First-principles data

Au [Fm-3m] / PBE / average DOS within approximately ±0.2 eV of the Fermi level: 0.292 states/eV per atom / average band velocity magnitude at EF: 13.25 10⁵ m/s / Hill-averaged shear modulus GH: 18.93 GPa / VRH-averaged elastic modulus E: 54.37 GPa / elastic stiffness c11: 155.7 GPa / elastic stiffness c12: 133.7 GPa [observed: shear modulus = 28.5 GPa (fcc), Young's modulus = 78 GPa (fcc), C11 = 186 GPa (single crystal, 298 K, adiabatic), C12 = 157 GPa (fcc, single crystal, 298 K)]
CuIn₄ [I4/mmm] / RPBE / average DOS within approximately ±0.2 eV of the Fermi level: 0.392 states/eV per atom
Pd₃Ta [I4/mmm], on the lattice of Pd3Cu / PBEsol / average DOS within approximately ±0.2 eV of the Fermi level: 0.329 states/eV per atom / average band velocity magnitude at EF: 5.634 10⁵ m/s / Hill-averaged shear modulus GH: 132.6 GPa / VRH-averaged elastic modulus E: 352.3 GPa / elastic stiffness c11: 447.0 GPa / elastic stiffness c12: 298.1 GPa
RuCoPdNi [Pmmm], -1.5% biaxial strain in the (001) plane / PBEsol / average DOS within approximately ±0.2 eV of the Fermi level: 1.423 states/eV per atom / spin polarization P close to the Fermi level: -10.28 % / maximum site-projected spin moment: 1.804 μ_B